DFT results

Formula, Space group, System, Functional, Remark, Result
GeO10Zr4, "I4/mmm, No. 139", at 8 gigapascals, WC, -, computed direct band gap 0.613 eV
ordered HgSe0.5Te0.5, "P3m1, No. 156", +3% uniaxial strain parallel to [11-20], r²SCAN, without LO-TO splitting, top zone-centre optical mode 157 cm⁻¹
GaIn3SSe3, "P3m1, No. 156", -, PET-OMat-S+D3(BJ) (machine-learned potential), -, average volume per atom 27.2 Å3/atom
Zn5STe4, R3m, -, LDA, -, electron band mass 0.12 m_e